monoclinic Ni5Pd5Co2 (space group No. 12) | r²SCAN | mean Pd-site bond distance (CN = 12) 2.623 Å
monoclinic NiCo4Pd3 (space group No. 6) | GGA-PBEsol | mean Pd-site bond distance (CN = 12) 2.625 Å